Simulation summary

rev-vdW-DF2 predicts that a chlorine-on-sulfur substitution (Cl_S) (site 2 of 3) in PtS₃SeTa (P3m1, no. 156) (site fraction 1/12) (remark: doubtful: it includes the strain energy of another functional's geometry) has a substitution energy E_sub of 0.68 eV.
r2SCAN predicts that a magnesium-on-titanium substitution (Mg_Ti) (site 1 of 3) in Al₂C₃Ti₅ (R3̄m, no. 166) (site fraction 1/20) (remark: doubtful: it includes the strain energy of another functional's geometry) has a substitution energy E_sub of 3.53 eV.
LDA predicts that a gallium-on-cadmium substitution (Ga_Cd) (site 2 of 3) in Cd₃S₄Se₂Zn₃ (P3m1, no. 156) (site fraction 1/9) (remark: doubtful: it includes the strain energy of another functional's geometry) has a substitution energy E_sub of 0.71 eV.
PBE gives Ga substituting for Ge (next to 1 Ge and 3 Si) in GeSi3 (P3m1) (1 in 9) a substitution energy E_sub of 0.32 eV.